Simulation summary

1. α-GeSe, Co-on-Ge substitution, 1/16 substitution: r²SCAN+rVV10 net spin magnetic moment per cell 3 μ_B, maximum spin magnetic moment on a single atom 2.358 μ_B
2. hexagonal SrAuAs [P6₃/mmc], neutral As vacancy, supercell of 24 atoms: r²SCAN+D4 (remark: doubtful) net spin magnetic moment per cell 0.333 μ_B, maximum spin magnetic moment on a single atom 0.016 μ_B
3. trigonal In₂GaAl₃P₆ [P3m1], Hf-on-In substitution (site 1 of 2), 1/6 substitution: DFT (PBEsol) (remark: doubtful) net spin magnetic moment per cell 0.448 μ_B, maximum spin magnetic moment on a single atom 0.144 μ_B
4. Mg3BN3 [P4/mmm], neutral Mg vacancy (5-fold site), 56-atom cell: DFT (PBEsol) (remark: doubtful: the moment doesn't fit the electron count, so bands are partly filled on this k-mesh) net spin magnetic moment per cell 0.629 μ_B, maximum spin magnetic moment on a single atom 0.090 μ_B
5. Ca3BPO3 [P63/mmc], Ge substituting for B, 1 in 6: r²SCAN+rVV10 net spin magnetic moment per cell 1 μ_B, maximum spin magnetic moment on a single atom 0.118 μ_B
6. monoclinic SnSi₆ [C2/m], neutral Si vacancy (site 2 of 6), supercell of 42 atoms: r2SCAN meta-GGA (remark: doubtful: the moment doesn't fit the electron count, so bands are partly filled on this k-mesh) net spin magnetic moment per cell 0.500 μ_B, maximum spin magnetic moment on a single atom 0.126 μ_B
7. cubic Fr₂NaRhF₆ [Fm3̄m], O-on-F substitution, 1/18 substitution: r2SCAN meta-GGA net spin magnetic moment per cell 1 μ_B, maximum spin magnetic moment on a single atom 0.486 μ_B
8. triclinic TeI₄ [P1̄], neutral I vacancy (site 4 of 4), supercell of 30 atoms: rVV10 net spin magnetic moment per cell 1 μ_B, maximum spin magnetic moment on a single atom 0.289 μ_B